r²SCAN run on NaTiAlTaO₆ [#146] (remark: doubtful: it includes the strain energy of another functional's geometry) finished: energy of formation = -2.88 eV/atom
r2SCAN+rVV10 run on Mg₂CdZn₂O₅ [#5], In_Cd center, substituted fraction x = 1/4 finished: theoretical widest gap near the Fermi level = 1.620 eV, theoretical gap between filled and empty levels = 0.000 eV
GGA-PBEsol run on NbWCo₄ [#164], neutral W_Nb center, relative to the pure elements, supercell of 36 atoms finished: defect formation energy = 0.46 eV
vdW-DF2 run on Ti₂ZnAl [#123] finished: density of states within about 0.4 eV of the Fermi level = 0.949 states/eV per atom
GGA-PBEsol run on BaYAg₂ [#123], (110) surface plane, slab thickness = 8.0 Å finished: work function = 2.72 eV
rVV10 run on Lu₂CAt₂ [#164], two-dimensional crystal, 3 ML finished: cleavage energy = 0.40 J/m2
vdW-DF2 run on BaFeCoP₂ [#119], neutral V_Fe center, 25-atom simulation cell finished: density of states within about 0.4 eV of the Fermi level = 0.696 states/eV per atom
GGA-PBEsol run on anti-ReO3 Cu₃N finished: theoretical gap between filled and empty levels = 0.015 eV
PBEsol+SOC run on CeCo₂P₂ [#139], neutral V_Ce center, 25-atom simulation cell finished: density of states within about 0.4 eV of the Fermi level = 1.320 states/eV per atom, net spin moment of the cell = 6.951 μB, largest spin moment on one atom = 0.638 μB, largest orbital moment on one atom, in size = 0.053 μB
GGA-PBEsol run on BaCoNiP2 [I-4m2], (100) surface, 7.6 Å film finished: density of states within about 0.2 eV of the Fermi level = 0.616 states/eV per atom
r²SCAN run on YPdAs [#129], Sb_As center, substituted fraction x = 1/8 finished: substitution energy = 0.58 eV
MACE-MPA-0 (machine-learned potential) run on In₅P₂AsSb₂ [#8], Se_P center, substituted fraction x = 1/6 finished: substitution energy = -0.39 eV
r2SCAN+D3(BJ) run on Ag₂BiSbO₂S₂ [#74] finished: energy of formation = -0.74 eV/atom
r²SCAN run on half-Heusler LiZnAs [F-43m], (110) surface, 4.2 Å film finished: ionization energy = 4.21 eV
MS1 run on Ca₉In₃O₂ [#164] finished: density of states within about 0.4 eV of the Fermi level = 0.657 states/eV per atom
GGA-PBEsol run on Pb₄Ti₂ZrSnO₁₂ [#42] finished: theoretical band gap = 2.47 eV
TM run on SmCuSi [P63/mmc] finished: density of states within about 0.2 eV of the Fermi level = 2.587 states/eV per atom, spin polarisation near the Fermi level = 87.90 %, largest spin moment on one atom = 5.220 μB
GGA-PBEsol run on MnFe₅Ni₄ [#99], (110) surface plane, slab thickness = 3.4 Å finished: net moment = 2.10 μB/atom
HSE run on MgCd₂Se₃ [#164] finished: theoretical smallest direct gap = 1.683 eV
SevenNet-0 (machine-learned potential) run on Cr₁₂AlGaGe₂ [#202] finished: bulk modulus = 221 GPa
PET-OMat-S (machine-learned potential) run on Co₈Ni [#139], neutral Hᵢ center, Ni-rich limit, 27-atom supercell finished: defect formation energy = 0.11 eV
r2SCAN+D3(BJ) run on HfZr₂NbS₈ [#12] finished: volume = 21.6 Å³/atom
DD-RSH-CAM run on α-MoTe₂, Mn_Mo center, substituted fraction x = 1/8 finished: theoretical widest gap near the Fermi level = 0.265 eV, theoretical gap between filled and empty levels = 0.265 eV, net spin moment of the cell = 1 μB, largest spin moment on one atom = 4.179 μB; vs experiment: undoped MoTe2 (P63/mmc): band gap 1.0 eV (indirect, bulk)
r²SCAN run on RhClI₂, two-dimensional crystal finished: electron affinity = 4.57 eV
r²SCAN run on ZrTiAs2 [P-3m1], (11-20) surface, 9.2 Å film finished: surface energy = 1.48 J/m2
r²SCAN run on Ir₂B₃ [#194], (10-10) surface plane, slab thickness = 10.7 Å finished: mean distance to the nearest neighbour = 2.066 Å, distance between the film's outermost nuclei = 8.714 Å, shortest distance between two atoms = 1.885 Å
HISS+SOC run on YMoN₃ [#15] finished: theoretical smallest direct gap = 3.639 eV
GGA-PBEsol run on Zr₃In [#139], Na_Zr center (site 1 of 2), substituted fraction x = 1/27 finished: density of states within about 0.4 eV of the Fermi level = 0.931 states/eV per atom
GGA-PBEsol run on Ta₂NbW₅ [#25], neutral W_Nb center, relative to the pure elements, supercell of 32 atoms finished: defect formation energy = 0.03 eV
r²SCAN run on Pd₃Cu₃Ga₂ [#47], neutral V_Cu center (next to 4 Cu, 4 Ga and 4 Pd), relative to the pure elements, supercell of 32 atoms finished: defect formation energy = 0.68 eV
MACE-MPA-0 (machine-learned potential) run on LaYP₂ [#166], (11-20) surface plane, slab thickness = 10.2 Å finished: surface energy = 1.30 J/m2
HSE run on BaRh₂Ge₂ [#139], As_Ge center, with 25% arsenic finished: density of states within about 0.4 eV of the Fermi level = 0.291 states/eV per atom